Simulation summary

InGaZnO₄ (IGZO) (P2/m, monoclinic), nitrogen at the oxygen position neighboring silicon at the gallium position, Ga and Zn ordered in rows, charge +1, spin 1/2, on the O site with 2 Ga and 2 Zn at a mean 2.03 Å, about C1 symmetry, nucleus: N with 1 Si at 1.76 Å, 1 Ga at 1.99 Å and 1 Zn at 2.04 Å, part of the defect and with the most spin by HSE06 -> isotropic hyperfine parameter A_iso of ¹⁴N 33.3 MHz, ¹⁴N anisotropic hyperfine constant b (A∥ = a + 2b) 39.1 MHz, e²Qq/h (¹⁴N) 4.30 MHz, ηQ 0.36, net spin within the atom's Voronoi cell 0.826 electrons, site-projected net spin of s character (PAW sphere) 0.023 electrons
the gas-phase ion-pair formation e⁻ + GaMe2(NEtMe) → GaMe2⁻ + NEtMe⁺ (rearranged) + e⁻ by ωB97M-V//ωB97X-D3(BJ) (remark: not checked against measurements) -> thermochemical threshold at 0 K 7.58 eV
monoclinic HfO2 (P21/c), Co on Hf's site, charge 0, spin 5/2, about C1 symmetry, nucleus: Hf with 7 O at 2.04 to 2.24 Å, 3.78 Å from the atom with the most spin by PBEsol on HSE06 geometries (remark: a lower, rearranged state exists) -> net spin within the atom's Voronoi cell 0.011 electrons
an extra Co atom in amorphous Si2N2O, charge 0, mean over cells by DD-PBE0 on r2SCAN geometries (remark: not checked against measurements; a learned potential made the glass; charge or spin leaves the guest in some cells; an electronic state is unsure; the guest binds to a flaw of the glass in some cells) -> effective migration barrier over 10 Å, measured from the lowest site 2.33 eV
tetragonal (P42/nmc) HfO2 with La on 6.25% of the cation sites and Nb on 6.25% of the cation sites, clamped to the polar phase's (001) plane at 0% biaxial strain, in its own lowest orientation, one quasi-random Hf28La2Nb2O64 cell by LDA (remark: not checked against measurements) -> average high-frequency dielectric constant ε∞ 5.27
silyl-transfer reaction TaBr₅ + Si₂H₆ → Ta(SiH₃)Br₄ + SiH₃Br in the gas phase by ωB97M-V//ωB97X-D3(BJ) (remark: not checked against measurements) -> enthalpy of reaction at 298 K 19.3 kJ/mol, Gibbs free energy of the products relative to the reactants at 100 °C and 1 bar 15.1 kJ/mol, Gibbs free energy of the products relative to the reactants at 200 °C and 1 bar 14.4 kJ/mol, Gibbs free energy of the products relative to the reactants at 300 °C and 1 bar 13.7 kJ/mol, Gibbs free energy of the products relative to the reactants at 400 °C and 1 bar 13.1 kJ/mol
amorphous indium gallium zinc oxide with an atomic ratio of In:Ga:Zn = 3:1:2, In atom (bonded to 5 O at 2.05 to 2.34 Å), quenched, defect-free, sample ID 6 by r2SCAN (remark: such values missed their lab check, which had only other elements; a learned potential made the glass) -> QCC C_Q for In-115 -215 MHz, asymmetry parameter η of the electric field gradient tensor 0.80
amorphous SiO2 with 4.1 OH per nm², loss peak (mostly the O-H stretch of hydrogen-bonded OH bonded to Si) in the infrared difference spectrum (after less before, reacting groups only, field normal to the surface, 20 cm-1 line width) of the step O-H* + Si(nPr)(OMe)3 → O-Si(nPr)(OMe)2* + MeOH, 1.5 nm² cell by r2SCAN+rVV10 (remark: such values missed their lab check in r2SCAN+rVV10; one small patch, and a learned potential made the glass; the product may have lower forms) -> harmonic frequency ω 3600 cm-1
O vacancy near the amorphous SiO₂/amorphous InGaZnO₄ interface (model 2), 0.5 Å into the amorphous InGaZnO4 from interface 2, total charge 0, reaction: among the atoms of the O vacancy + H2, a step that breaks In-Si, Zn-O and H-H and forms In-O, In-O, In-O, In-H, Zn-O, Zn-O and Si-H by HSE06 (remark: one path at one site in one model; not checked against measurements) -> energy change of the reaction (products minus reactants) -0.93 eV
cation-codoped polar orthorhombic HfO₂ containing Al (3.12% of cation sites) and Nb (3.12% of cation sites), stress-free, one Hf₃₀AlNbO₆₄ SQS, monodomain, 1 = long axis, 3 = polarization direction with fluorite as the nonpolar reference by r2SCAN (remark: not checked against measurements) -> stiffness tensor element c44 92 GPa, stiffness tensor element c55 86 GPa, stiffness tensor element c66 127 GPa
rutile stannic oxide (P4₂/mnm, tetragonal), titanium at the tin position, charge 0, atom: O with 1 Ti at 2.00 Å and 2 Sn at 2.08 Å, 2.0 Å from the defect by r2SCAN ΔSCF (remark: such values missed their lab check) -> ΔBE(O 1s) vs. defect-free bulk -0.31 eV, initial-state O 1s binding-energy shift with respect to the pristine crystal -0.11 eV, final-state term of the O 1s CLS (referenced to the defect-free bulk) -0.20 eV
a-In-Ga-O (cation ratio In:Ga = 1:1), O atom (bonded to 3 In; 3.31 Å from the defect) at interstitial H (charge +1; as a hydroxyl; nearest metals Ga at 2.4 Å, In at 2.7 Å, Ga at 2.8 Å, In at 2.9 Å and In at 3.1 Å) by r2SCAN (remark: not checked against measurements; a learned potential made the glass; includes a lasting rearrangement of the glass; without the cell's charged background, about 0.2 eV higher per unit of positive charge; with the core hole its sign may differ) -> O 1s binding energy shift in the initial-state approximation, relative to the O mean in the pristine film -0.23 eV, initial-state O 1s core-level shift (CLS) from the same atom's binding energy in the pristine structure 0.03 eV
Si (silicon), interstitial carbon, net charge: +1, unpaired electrons: 1, free-carrier scattering omitted by PBEsol (partly with r2SCAN force constants) + T-matrix and Boltzmann transport (remark: the same calculation in r2SCAN missed its lab check on dopants that give free carriers; leaves out scattering by the defect's spin or reorientation; rough, as it's largely extrapolated to long waves; from a small supercell, whose images affect the defect strongly) -> lattice thermal conductivity at 300 K for a defect concentration of 1 × 10²¹ cm⁻³ 21.8 W/m-K
gas-phase ion-pair formation e⁻ + V(O)Me3 → V(O)Me2⁻ + CH3⁺ + e⁻ by PBE0-D3(BJ)//ωB97X-D3(BJ) (remark: not checked against measurements) -> thermochemical threshold at 0 K 10.76 eV
clean (110) surface of tungsten, C atom (in CH3O2S; bonded to 3 H and S) of reacted MeSO3H (split into CH3O2S (on W) and OH (on W)), coverage 0.88 × 10¹⁴ cm⁻² by RPBE ΔSCF on r2SCAN+rVV10 geometries (remark: not checked against measurements; other products may be lower) -> core-level C 1s binding-energy shift (relative to C bonded to 3 H and S in gaseous MeSO3H, after adding the adsorbate-free surface's work function) -2.15 eV
WC (tungsten carbide) (P-6m2, hexagonal), randomly placed W vacancies, 5.9 defects per 100 lattice sites, i.e. 12% of the W sublattice by PBEsol (remark: some light atoms bonded to each other) -> minimum interatomic distance r_min for W-W pairs 2.74 Å, d_min(W–C) 1.97 Å, minimum interatomic distance r_min for C-C pairs 1.43 Å
clean (0001) surface of ruthenium, surface Ru atom (bonded to H and 9 Ru, and to C of the adsorbate; level with the adsorbate-free surface's top heavy atom) beside reacted thiophene (rearranged), coverage 0.99 × 10¹⁴ cm⁻² by r2SCAN+rVV10 (remark: other products may be lower) -> bonded Ru–H distance 1.93 Å, smallest bond length d(Ru–Ru) 2.58 Å, largest bonded Ru–Ru distance 2.78 Å, distance from surface Ru to the bonded C atom of the adsorbate 2.16 Å
isolated neutral Br–Nb atom pair, spin-polarized (unrestricted), lowest state found by scalar-relativistic LDA (remark: unlike r2SCAN's) -> net unpaired electron count at an internuclear distance of 0.3 Å 2, net unpaired electron count at an internuclear distance of 1.3 Å 2, net unpaired electron count at an internuclear distance of 1.4 Å 2, net unpaired electron count at an internuclear distance of 1.5 Å 2, net unpaired electron count at an internuclear distance of 1.6 Å 2, net unpaired electron count at an internuclear distance of 1.8 Å 2
removal of one hydrogen atom from an isolated BH(AsH₃) molecule to leave B(AsH₃) by PBE0-D3(BJ)//ωB97X-D3(BJ) (remark: not checked against measurements; a ground state's spin is unsure; a species has a lower, rearranged form; the neutral has a lower form) -> BDE at 0 K 3.71 eV
bare molybdenum(110), MoO2Br2 adsorbed on a full inhibitor layer of (dimethylamino)trimethylsilane (bound by SiMe3(NMe2) → SiC5H14N* + ½ H2; 2.0 per nm²), simulation cell cross-section 1.54 nm² by optB88-vdW//r2SCAN+rVV10 (remark: not checked against measurements; the inhibitors move aside, over an unknown barrier) -> molecular E_ads, negative for exothermic adsorption -4.51 eV
perovskite cell of 4 SrTiO₃ units with 1 of its titanium atoms replaced by hafnium, coherent epitaxial (001) film on SrRuO₃ substrate, space group P1, axes apc ≤ bpc by LDA (remark: not checked against measurements; functionals give different space groups; for one orientation of the dopants; omits the quantum motion that keeps real SrTiO3 non-polar; includes local shifts around the defects) -> average a-axis polar displacement of titanium atoms 0.001 Å, average polar displacement of Ti along b 0.001 Å, average Ti polar off-centering along c 0.074 Å
gaseous MoI4 by ωB97M-V//ωB97X-D3(BJ) (remark: the singlet is spin-contaminated, so the true gap may be twice this) -> singlet energy relative to the triplet 33.4 kJ/mol
HfO₂ in the monoclinic P21/c structure, Si content 3.12% of cation sites, uncompensated oxygen-vacancy content 1.56% of oxygen sites, stress-free, Hf₃₁SiO₆₃ SQS supercell, one configuration by r2SCAN+rVV10 (remark: not checked against measurements) -> ΔE vs. Pca2_1 -37.4 meV per formula unit
capture of a free electron by vapor-phase Ru(CO)₂ with dissociation to Ru(CO)⁻ + CO by ωB97M-V//ωB97X-D3(BJ) (remark: not checked against measurements) -> thermochemical threshold at 0 K 0.61 eV